DFT results

| Formula | Space group | Theory | Vibrational contribution to the free energy at 50 K [meV atom⁻¹] | Vibrational contribution to the free energy at 100 K [meV atom⁻¹] | Vibrational contribution to the free energy at 200 K [meV atom⁻¹] | Vibrational contribution to the free energy at 298 K [meV atom⁻¹] | Vibrational contribution to the free energy at 600 K [meV atom⁻¹] | Vibrational contribution to the free energy at 1000 K [meV atom⁻¹] |
|---|---|---|---|---|---|---|---|---|
| chalcopyrite AgAlSe2 | - | r2SCAN | 30 | 24 | 0.0 | -34 | -181 | -436 |
| Ta2Ni3S8 | Pbam | r2SCAN | 47 | 45 | 33 | 12 | -92 | -289 |